| compound | system | theory | remark | core-level Hf 4f7/2 binding-energy shift (relative to the substrate's own line) [eV] |
|---|---|---|---|---|
| clean monoclinic HfO2(001) surface | surface Hf atom (bonded to 5 O, and to F of the adsorbate; 0.9 Å below the adsorbate-free surface's top heavy atom; Hf-O 1.92 to 2.41 Å, Hf-adsorbate F 2.08 Å) beside reacted hexafluorobutadiene (split into C4F4 (on Hf and O) and 2 × F (on Hf)), areal coverage of 0.95 per square nanometer | PBEsol ΔSCF on r²SCAN+rVV10 geometries | its lab check passed, but had no case like this; the surface is metastable, as it has a lower form; other products may be lower; less sure for a transition metal in a compound | 0.33 |